| Crystal | System | Functional | Remark | Result |
|---|---|---|---|---|
| amorphous In-Zn oxide (In:Zn = 5:1) | In atom (bonded to 6 O; 3.99 Å from the defect) at interstitial H (charge -1; as a hydroxyl; nearest metals In at 2.7 Å, In at 2.8 Å, In at 2.8 Å, In at 2.8 Å and In at 2.9 Å) | HSE06 on r²SCAN geometries | such values missed their lab check, which had only other elements; a learned potential made the glass; metals trap two of the electrons, and in HSE06 such forms are almost never as stable as charge +1; includes a lasting rearrangement of the glass | quadrupole coupling C_Q of ¹¹⁵In -182 MHz |
| non-crystalline In-Ga oxide of metal composition In:Ga = 1:1 | In atom (bonded to 4 O; to 5 O without the defect; 1.98 Å from the defect) at an O vacancy (charge 0; the missing O was bonded to 3 In; nearest metals In at 1.8 Å, In at 2.0 Å, In at 2.0 Å, Ga at 3.2 Å and In at 3.6 Å) | r²SCAN | such values missed their lab check, which had only other elements; a learned potential made the glass | quadrupole coupling C_Q of ¹¹⁵In 219 MHz; field-gradient asymmetry η 0.76 |